ZnPbS2 (#115) by DFT-LDA -> calculated band gap E_g 0.53 eV